DFT results

VO(SeO4) (space group C2/c) by r2SCAN (remark: has imaginary modes; without LO-TO splitting) → highest phonon wavenumber at q = 0 (without LO–TO splitting) 948 1/cm
DyCrO4 (space group No. 98) by r2SCAN+U (remark: without LO-TO splitting) → highest phonon wavenumber at q = 0 (without LO–TO splitting) 900 1/cm